Simulation summary

- H$_{4}$MgNa$_{2}$ [I4/mmm]: AFQMC E$_{coh}$ 2.176 eV/atom
- Pd5PbAs [P4/mmm], -2.4% biaxial strain in the (001) plane, other dimensions held: DFT (LDA) calculated band gap 0.00 eV
- BaH$_{4}$Ti [R$\bar{3}$m]: hybrid DFT (HSE06) E$_{form}$ -0.23 eV/atom
- Hg$_{2}$MgTe$_{4}$Zn [R3m], R3m site ordering, fraction of unlike pairs = 20%: DFT (r2SCAN) atomic volume 33.3 Å³/atom
- Al$_{2}$MgSe$_{4}$ [Ima2], atomic ordering with C2 symmetry: WC (remark: doubtful: it includes the strain energy of another functional's geometry) energy relative to the ordered P$\bar{4}$2m structure 27.43 meV/atom
- AsIn$_{4}$N$_{2}$P [Pmm2], at 3 gigapascals: PET-OMAD-S (machine-learned potential) atomic volume 19.9 Å³/atom
- Ni2CuSn [F-43m]: LAK density of states within about 0.2 eV of the Fermi energy 0.532 states/eV per atom, mean magnitude of the group velocity on the Fermi surface 6.450 10⁵ m/s
- NbGaF3 [Pm-3m]: SCAN atomic volume 15.5 Å³/atom
- In$_{2}$Ni$_{3}$Se$_{2}$ shandite, biaxial ε$_{∥}$ = -1%, (0001) plane: DFT (PBEsol) density of states within about 0.2 eV of the Fermi energy 0.522 states/eV per atom, E$_{strained}$ − E$_{unstrained}$ 1.745 meV/atom, mean in-plane stress σ$_{∥}$ (positive = tensile) -1.646 GPa
- V3Mn2Al [P4/mmm]: hybrid DFT (HSE06) (remark: without LO-TO splitting) maximum zone-center phonon frequency (no LO-TO splitting) 369 cm⁻¹
- BrIMg [P6$_{3}$mc], at 4 gigapascals: PBEsol+D3(BJ) calculated band gap 3.17 eV
- N$_{2}$TaW [P$\bar{3}$m1]: DFT (PBEsol) E$_{form}$ -0.77 eV/atom
- NaFeHfTe4 [Cm]: HISS net magnetization 0.14 μB/atom
- AuZn$_{5}$ [F$\bar{4}$3m]: PET-MAD-S 1.6 (machine-learned potential) (remark: without LO-TO splitting) maximum zone-center phonon frequency (no LO-TO splitting) 321 cm⁻¹
- Br$_{2}$Cl$_{4}$Hf$_{3}$ [P3m1], biaxial ε$_{∥}$ = -0.75%, (0001) plane: HSE06+D3 atomic volume 22.1 Å³/atom
- B$_{4}$La$_{2}$Ni$_{4}$Rh [Fmmm]: AM05 density of states within about 0.4 eV of the Fermi energy 0.574 states/eV per atom